Calculated properties

SevenNet-l3i5 (machine-learned potential) run on Ag3SO4F (space group P-43m) (remark: without LO-TO splitting) finished: highest zone-center phonon = 951 cm⁻¹
PET-OMat-S (machine-learned potential) run on ordered Ta0.4Nb0.6N (space group P-6m2) finished: formation energy = -1.17 eV per atom
SCAN run on Ca3Cd2Al (space group P4/mmm) (remark: doubtful: it includes the strain energy of another functional's geometry) finished: formation energy = -0.35 eV per atom
LDA run on ZnGePAs (space group R3m), at 4 GPa finished: theoretical band gap = 0.00 eV
HSE06 run on TiCu7 (space group Fm-3m), on the lattice of TiIr7 finished: density of states within about 0.2 eV of the Fermi level = 0.497 states/eV per atom, spin polarisation near the Fermi level = 19.77 %
HSE06 run on AgGaSe2 (silver selenogallate) (space group P3m1) finished: density of states within about 0.2 eV of the Fermi level = 0.088 states/eV per atom
PBEsol run on BaCaBiAsO6 (space group R3) finished: lowest optical phonon at the zone centre (negative if imaginary) = 118.4 cm⁻¹, mean electronic relative permittivity = 5.649, long-wavelength refractive index (mean over directions) = 2.377, birefringence (extraordinary less ordinary index) = -0.116
PBEsol+D4+SOC run on Na2ThAs2 (space group P-3m1) finished: shear modulus (Hill average) = 28.58 GPa, Young's modulus (Hill average) = 71.63 GPa, elastic constant C11 = 98.89 GPa, elastic constant C12 = 31.35 GPa, elastic constant C13 = 30.47 GPa
PBEsol run on SiSSe (space group I212121) (remark: without LO-TO splitting) finished: highest zone-center phonon = 526 cm⁻¹
r2SCAN+rVV10 run on SnHgSe2 (space group R3m) finished: lowest optical phonon at the zone centre (negative if imaginary) = 25.34 cm⁻¹
PBEsol run on SrAu2GeS2Se2 (space group C2) finished: volume = 24.8 Å³ per atom
N12 run on CdHgSe2 (space group Cm) finished: volume = 29.1 Å³ per atom
PBEsol run on V3PdCu (space group I4mm) finished: formation energy = -0.12 eV per atom
LDA run on Co2SbAsS2 (space group P21), +1% uniaxial strain along [001] finished: volume = 14.8 Å³ per atom
PBEsol run on SrZnCdF6 (space group P312), -1% biaxial strain in the (0001) plane (remark: without LO-TO splitting) finished: highest zone-center phonon = 425 cm⁻¹
HSE06 run on BaTa2O6 (space group P-31m) finished: theoretical band gap = 5.37 eV; vs observed: BaTa2O6 (orthorhombic): band gap 4.1 eV